First-principles data

Crystal & Case & Method & Zero-point vibrational energy (ZPVE) correction to the barrier height, measured from the adsorbed state [eV] & ZPE correction to the transition state energy, referenced to the separated reactants [eV] & Zero-point vibrational energy (ZPVE) correction to the adsorption energy of the reactant before it reacts [eV] & ΔZPE of reaction (separated reactants → separated products) [eV] \\
\hline
hydroxylated monoclinic-phase HfO2 (-111), OH site density 2.3 per nm² terminal plus 2.3 per nm² bridging & reaction O-H* + Cu(dmap)2 → O-Cu(dmap)* + Hdmap (first ligand exchange; dmap = 1-dimethylamino-2-propoxo), in-plane supercell area 1.31 nm² & r²SCAN+rVV10 & -0.10 & -0.13 & -0.03 & 0.01 \\